a-SiO$_{2}$ (4.1 OH/nm²), etch step (*O)2SiCl2 + HCl(g) → (*O)SiCl3 + *OH (HCl breaking the Si-O back bond; once the site has reacted with 1 HCl), reacting Si: initial d(Si-O) = 1.60, 1.61 Å, d(Si-Cl) = 2.03, 2.04 Å, 1.61 Å bond broken, 1.45 nm² supercell; HSE06-D3(BJ)//r²SCAN+rVV10 with a CCSD(T) cluster correction (remark: r2SCAN+rVV10 missed its lab check on barriers; one patch of a glass that a learned potential made; one site of one small amorphous model; the surface is metastable, as it has a lower form); activation barrier (from the adsorbed state) 1.69 eV; transition-state energy (relative to the separated reactants) 1.28 eV; reverse barrier 1.28 eV